Simulation summary

Ba2SrZn3O6 (C2) by SevenNet-l3i5 (machine-learned potential) => polycrystalline shear modulus in the Voigt-Reuss-Hill approximation 31.08 GPa, Young's modulus E in the Hill approximation 83.02 GPa, highest Γ-point phonon frequency of the simulation cell 594.8 cm⁻¹, alloy formation enthalpy from the P3121 parent compounds BaZnO2 and SrZnO2 2.222 meV per atom, Hill-averaged Poisson ratio 0.335, polycrystalline P-wave velocity 4.847 km/s
Cd3HgZn3Te7 (R3m, #160) by Stillinger-Weber (force field) => polycrystalline shear modulus in the Voigt-Reuss-Hill approximation 19.51 GPa, Young's modulus E in the Hill approximation 51.52 GPa, C11 80.80 GPa, C12 36.23 GPa, C13 30.90 GPa, C33 73.02 GPa
Sb2OSe2 (Cmc2_1, #36) by r2SCAN (remark: doubtful) => direction-averaged optical dielectric constant 15.10, n_avg (long-wavelength limit, mean over directions) 3.886
Tl2AlH5 (P4/mmm) by LDA (remark: without LO-TO splitting) => top zone-centre optical mode 1446 cm⁻¹
Ag2CdGeTe3Se (Cm, #8) by MS0 => volume 30.1 Å³ per atom
BaSrCd2O2S2 (P3m1) by LDA+U => electron band mass 0.22 m₀
Cs3RbAu2Bi2 (Pm, #6) by MACE-MPA-0 (machine-learned potential) (remark: doubtful: it relaxed to a cell whose proportions differ from the given one's by over 8%) => K0 12 GPa
LaScAs (P4/nmm, #129), with the lattice vectors of SrScAs by LDA => D(E) averaged from about 0.2 eV below to about 0.2 eV above EF 1.389 states/eV per atom